{"formula": "Nb3SbS6", "sg": "R3m", "xc": "r2SCAN+rVV10", "V/N [Å³ per atom]": 20.7}